Calculated properties

* clean (0001) surface of β-Si3N4, C atom (bonded to 3 H and N; C-N 1.49 Å) of intact adsorbed Zr(NEtMe)4, 0.67 nm⁻² coverage: r2SCAN ΔSCF on r2SCAN+rVV10 geometries (remark: its lab check passed, but had no case like this; the surface is metastable, as it has a lower form; partly dissociated, with a bond stretched by over 18%) C 1s BE (vs. E_vac of the adsorbate-free surface, one-point calibration to experiment) 290.46 eV
* clean (010) surface of β-Ga2O3, C atom (in C2H6N; bonded to 3 H and N; one of 2 alike) of reacted SiMe2(NMe2)2 (split into C4H12NSi (on Ga and O) and C2H6N (on Ga)), 0.73 nm⁻² coverage: PBEsol ΔSCF on r2SCAN+rVV10 geometries (remark: its lab check passed, but had no case like this; the surface is metastable, as it has a lower form; other products may be lower) C 1s BE (vs. E_vac of the adsorbate-free surface, one-point calibration to experiment) 291.22 eV
* (101) surface of α-cristobalite SiO2 with a single-silanol density of 4.9 nm⁻², C atom (in C2H3Cl2HfO2; bonded to 2 O and C) of the adsorbed product of the step O-HfCl3* + AcOH → O-HfCl2(OAc)* + HCl (earlier: HfCl4 binds at O-H and loses Cl as HCl), 0.61 nm⁻² coverage: r2SCAN ΔSCF on r2SCAN+rVV10 geometries (remark: its lab check passed, but had no case like this; the product may have lower forms; less sure, as electrons probably drifted into a level that the hole pulls down) C 1s BE (vs. E_vac of the adsorbate-free surface, one-point calibration to experiment) 294.99 eV
* NH-terminated TiN(111) (1 ML of NH on the sites of the next N layer), C atom (in C7H13N2Ti; bonded to H, 2 C and Ti; one of 5 alike) of the adsorbed product of the step N-Ti(C5H5)(NMe2)2* + NH3 → N-Ti(C5H5)(NH2)(NMe2)* + HNMe2 (earlier: TiCp(NMe2)3 binds at N-H and loses NMe2 as HNMe2), 1.08 nm⁻² coverage: RPBE ΔSCF on r2SCAN+rVV10 geometries (remark: its lab check passed, but had no case like this; an idealized termination; the product may have lower forms; the hole is probably overscreened in this small cell; a charge-transfer final state, so the main line may lie higher) BE(C 1s) relative to the Fermi edge with single-line experimental calibration 285.39 eV
* Si(111)-2×2 with adatoms plus rest atoms, clean, C atom (in C5H7O2; bonded to O and 2 C; one of 2 alike) of reacted acetylacetone (enol) (split into C5H7O2 (on Si) and H (on Si)), 0.65 nm⁻² coverage: PBEsol ΔSCF on r2SCAN+rVV10 geometries (remark: the real surface's full reconstruction is left out; other products may be lower; less sure, as electrons probably drifted into a level that the hole pulls down) C 1s BE (vs. E_vac of the adsorbate-free surface, one-point calibration to experiment) 290.97 eV
* uncovered (0001) face of ruthenium, C atom (bonded to N and 3 C) of intact adsorbed Ta(NtBu)(NEt2)3, 0.63 nm⁻² coverage: r2SCAN ΔSCF on r2SCAN+rVV10 geometries (remark: its lab check passed, but had no case like this) BE(C 1s) relative to the Fermi edge with single-line experimental calibration 286.05 eV
* surface-hydroxylated (0001) α-Al2O3 (areal density of bridging OH = 15.3 nm⁻²), C atom (in a molecule with no bond to the surface; bonded to 2 H and 2 C; one of 2 alike) of intact adsorbed trimethyl(pyrrolidino)silane, 0.73 nm⁻² coverage: PBEsol ΔSCF on r2SCAN+rVV10 geometries (remark: its lab check passed, but had no case like this) C 1s BE (vs. E_vac of the adsorbate-free surface, one-point calibration to experiment) 289.53 eV
* uncovered (110) face of molybdenum, C atom (in C2H6Al; bonded to 3 H and Al) of the adsorbed product of the step AlHMe2 → AlMe2* + H*, 0.89 nm⁻² coverage: RPBE ΔSCF on r2SCAN+rVV10 geometries (remark: its lab check passed, but had no case like this; the product may have lower forms) BE(C 1s) relative to the Fermi edge with single-line experimental calibration 283.40 eV
* monoclinic HfO2 (-111) surface after fluorination (18.3 × 10¹⁴ F atoms/cm²), C atom (bonded to 2 H and 2 C; one of 2 alike) of intact adsorbed BuSH, 0.76 nm⁻² coverage: HSE06 ΔSCF on r2SCAN+rVV10 geometries (remark: its lab check passed, but had no case like this; the surface is metastable, as it has a lower form; a bond of the surface opens) C 1s BE (vs. E_vac of the adsorbate-free surface, one-point calibration to experiment) 290.68 eV
* clean Cu2O(111), C atom (bonded to H, 2 C and Ru, and to Cu of the surface; one of 2 alike) of intact adsorbed Ru(EtCp)2, 0.81 nm⁻² coverage: PBEsol ΔSCF on r2SCAN+rVV10 geometries (remark: its lab check passed, but had no case like this; another termination may be more stable; the surface is metastable, as it has a lower form) C 1s BE (vs. E_vac of the adsorbate-free surface, one-point calibration to experiment) 290.24 eV
* wurtzite ZnO(10-10) face after fluorination to 11.9 F atoms per nm², C atom (in C2H6Al; bonded to 3 H and Al) of reacted AlMe2Cl (split into C2H6Al (on F, O and Zn) and Cl (on Zn)), 0.75 nm⁻² coverage: PBEsol ΔSCF on r2SCAN+rVV10 geometries (remark: its lab check passed, but had no case like this; the surface is metastable, as it has a lower form; other products may be lower) C 1s BE (vs. E_vac of the adsorbate-free surface, one-point calibration to experiment) 289.01 eV
* bare TiSi2 (001) substrate (C54 phase), C atom (in C5H5; bonded to H and 2 C, and to Ti of the surface; one of 5 alike) of reacted TiCp(NMe2)3 (split into C6H18N3Ti (on Si and Ti) and C5H5 (on Ti)), 0.64 nm⁻² coverage: PBEsol ΔSCF on r2SCAN+rVV10 geometries (remark: its lab check passed, but had no case like this; the thin slab distorts; the surface is metastable, as it has a lower form; other products may be lower) BE(C 1s) relative to the Fermi edge with single-line experimental calibration 284.52 eV